Computed values

crystal  symmetry  case  functional  theoretical energy band gap [eV]  measured
TbPd₄Au  #216  -  HSE06  0.00  -
BaSrSnO₄  #36  -  GW (G0W0@HSE06)  5.20  -
V₅Rh₆Ni  #71  -1% axial strain in the [100] direction  r2SCAN  0.00  -
face-centered cubic Rn  -  -  HSE06+D3  6.07  -
YAl₅B₂N₈  #156  -  r2SCANh  2.76  -
Ca₂CrAs₃  #2  -  PBEsol+DMFT  0.00  -
NbSBr₂  #5  -  rev-vdW-DF2  0.71  -
KTlO  C2/m  +0.8% uniaxial strain along [100]  HSE06  1.85  -
tristrontium dibismuthide  #167  -  HSE06  1.01  -
cadmium tin phosphide chalcopyrite  -  -  mTASK  1.53  band gap = 1.17 eV (chalcopyrite, 298 K, direct)
Ti₄Nb₄Mo₄CoCu₃  #215  -  HISS  0.00  -
La₆GePb₂  #38  using the La₆GeSb₂ cell parameters  mBEEF  0.00  -